First-principles data

| Crystal | Space group | Case | Theory | Remark | Result |
|---|---|---|---|---|---|
| NbIr₂Cu | I4/mmm, #139 | - | GGA-PBEsol | - | bulk modulus 282 GPa |
| Pb₄SnSe₃Te₂ | R3m, #160 | - | GGA-PBEsol | without LO-TO splitting | top optical phonon 144 cm⁻¹ |
| CV₂ | P3̄m1, #164 | +5.4% shear strain between [0001] and [1-100] | HSE | - | density of states within about 0.2 eV of the Fermi level 0.333 states/eV per atom; mean Fermi velocity 3.261 10⁵ m/s; energy relative to the unstrained cell 3.237 meV/atom; shear stress 0.586 GPa |
| Nb₄Mo₃Ru | Pmmm, #47 | - | DFT-LDA | doubtful: it includes the strain energy of another functional's geometry | energy of formation -0.2 eV per atom |